RPBE//rev-vdW-DF2 gives the reaction OH* → H* + O* on Ru/Si-terminated CsCl-type RuSi(110) precovered with 10.3 O per nm² (surface cell area 0.97 nm²) (remark: the layer has a lower arrangement that the search missed; the surface itself rearranges; counts from the reactant's rearranged layer; may include a further rebuilding of the surface; the barrier may be too low, as DFT didn't follow the whole path) a coverage-induced shift of the transition-state energy from its clean-surface value, both relative to the gas phase of -0.40 eV.